1. NbMoN2 (P-6m2), neutral Mo-on-Nb antisite, 36-atom cell: PBEsol avg. 1NN radial relaxation around the defect (+ outward, − inward) -0.007 Å, maximum change in position of a host atom 0.014 Å
2. K$_3$Ta$_2$NbO$_9$ (P4/mmm), neutral point defect $\mathrm{v_{O}}$ (site 1 of 4), 30-atom host supercell: PBEsol avg. 1NN radial relaxation around the defect (+ outward, − inward) 0.075 Å, maximum change in position of a host atom 0.105 Å
3. In6Al (C2/m), neutral Al vacancy, 35-atom cell: PBE avg. 1NN radial relaxation around the defect (+ outward, − inward) -0.083 Å, maximum change in position of a host atom 0.226 Å
4. Mg$_6$S$_3$SeTe$_2$ (Pmm2), neutral point defect $\mathrm{v_{Mg}}$ (site 2 of 6), 24-atom host supercell: PBEsol avg. 1NN radial relaxation around the defect (+ outward, − inward) -0.034 Å, maximum change in position of a host atom 0.236 Å
5. PdSeS (P21/c), neutral S-on-Se antisite, 24-atom cell: rev-vdW-DF2 avg. 1NN radial relaxation around the defect (+ outward, − inward) -0.046 Å, maximum change in position of a host atom 0.061 Å
6. ordered Ge$_{0.625}$Si$_{0.375}$ (P1), neutral point defect $\mathrm{v_{Ge}}$ (site 4 of 5), 32-atom host supercell: PBEsol avg. 1NN radial relaxation around the defect (+ outward, − inward) -0.391 Å, maximum change in position of a host atom 0.494 Å
7. ordered Hg$_{0.5}$Zn$_{0.5}$Te (P3m1), neutral point defect $\mathrm{Te_{Hg}}$, 36-atom host supercell: PBEsol avg. 1NN radial relaxation around the defect (+ outward, − inward) 0.117 Å, maximum change in position of a host atom 0.410 Å
8. elemental silicon-XII, neutral point defect $\mathrm{v_{Si}}$ (site 2 of 2), 32-atom host supercell: PBE avg. 1NN radial relaxation around the defect (+ outward, − inward) 0.114 Å, maximum change in position of a host atom 0.706 Å
9. KH2OBr3 (Pc), neutral Br vacancy (site 3 of 3), 28-atom cell: PBEsol avg. 1NN radial relaxation around the defect (+ outward, − inward) -0.614 Å, maximum change in position of a host atom 1.089 Å
10. beta-tin monotelluride, neutral point defect $\mathrm{v_{Sn}}$, 32-atom host supercell: LDA avg. 1NN radial relaxation around the defect (+ outward, − inward) 0.006 Å, maximum change in position of a host atom 0.043 Å
11. Na$_3$BN$_2$ (P2$_1$/c), neutral point defect $\mathrm{v_{Na}}$ (4-fold site), 24-atom host supercell: PBE avg. 1NN radial relaxation around the defect (+ outward, − inward) 0.151 Å, maximum change in position of a host atom 0.408 Å
12. Zn2HfSnO6 (R3), neutral Hf vacancy, 40-atom cell: PBE avg. 1NN radial relaxation around the defect (+ outward, − inward) 0.172 Å, maximum change in position of a host atom 0.498 Å